{"formula": "molybdenum(IV) sulfide", "case": "atomically thin sheet", "xc": "PBE", "theoretical largest energy gap near the Fermi level [eV]": 1.670, "theoretical ε(lowest unoccupied) − ε(highest occupied) [eV]": 1.670}
{"formula": "4Hb-tantalum(IV) selenide", "case": "atomically thin sheet, 2 layers", "xc": "PBE+D3(BJ)", "D(E) averaged from about 0.2 eV below to about 0.2 eV above E_F [states/eV per atom]": 0.674}